BaIr$_{2}$BAs (space group I4mm) by PET-OMat-S (machine-learned potential) → enthalpy of formation -0.56 eV/atom
Hf$_{2}$N (dihafnium nitride) (space group P$\bar{3}$m1) by AM05 → enthalpy of formation -1.31 eV/atom
MoRh$_{2}$Al (space group I4/mmm) by LDA (remark: doubtful: it includes the strain energy of another functional's geometry) → enthalpy of formation -0.44 eV/atom
BeZn2Ge3As6 (space group C2) by PBEsol → enthalpy of formation -0.12 eV/atom
B$_{2}$NAs (space group I$\bar{4}$2d) by LAK (remark: doubtful: it includes the strain energy of another functional's geometry) → enthalpy of formation -0.08 eV/atom
WAl$_{3}$ (space group P4/mmm) by HSE06 → enthalpy of formation 0.05 eV/atom
LiInTe$_{2}$ (lithium indium telluride) (space group P$\bar{3}$m1) by RPA@r²SCAN → enthalpy of formation -0.66 eV/atom
La$_{3}$AsO$_{6}$ (space group R$\bar{3}$) by PBEsol+D3 (remark: doubtful: it includes the strain energy of another functional's geometry) → enthalpy of formation -2.88 eV/atom
Na$_{3}$LiH$_{4}$Se$_{4}$ (space group P1) by PBEsol → enthalpy of formation -0.58 eV/atom
NaLiNb$_{2}$O$_{4}$ (space group P$\bar{3}$m1), 1 + 1 superlattice by RPA@r²SCAN (remark: doubtful: it includes the strain energy of another functional's geometry) → enthalpy of formation -2.50 eV/atom
rhombohedral lanthanum gallate by RPA@r²SCAN → enthalpy of formation -2.97 eV/atom
TiMoN$_{2}$ (space group I4$_{1}$/amd) by r²SCAN+rVV10 (remark: doubtful: it includes the strain energy of another functional's geometry) → enthalpy of formation -1.15 eV/atom
LiNiTe$_{2}$ (space group R$\bar{3}$m) by r²SCAN+rVV10 → enthalpy of formation -0.43 eV/atom
RbSnAs (space group P3m1) by PBEsol → enthalpy of formation -0.37 eV/atom
RbLiZnO$_{2}$ (space group C2/m) by MACE-MPA-0 (machine-learned potential) → enthalpy of formation -1.61 eV/atom
Ta$_{2}$V$_{2}$WCr (space group P4mm) by PBEsol → enthalpy of formation -0.01 eV/atom